Crystal, Symmetry, Case, observed, Theory, Calculated Eg [eV]
LaMg2Ag4, "I4/mmm, no. 139", cell parameters taken from SrMg2Ag4, -, HSE06, 0.0
Hf2ZnCu, P4/mmm, -, -, PBEsol, 0.0
AgF2H, "P63/mmc, no. 194", "[1-100], [0001] shear strain component = +4.5%", -, RS-DDH, 6.2
hexagonal yttrium disilicide, -, uniaxially strained by +2.4% along [1-100], "unstrained YSi2 (phase not stated): band gap = 0 eV (metallic, no gap)", PBEsol, 0.0
WAl2, "Cmcm, no. 63", at 1.5 gigapascals, -, optB86b-vdW, 0.0
GaAl2P2Sb, "I-4m2, no. 119", "+3% equibiaxial strain in (001), other strain components zero", -, r2SCAN, 1.3
ordered PbHgSe1.5Te0.5, "R3m, no. 160", -, -, PBEsol, 0.2
Sc6O, P-31m, at 1.5 GPa, -, HSE06, 0.0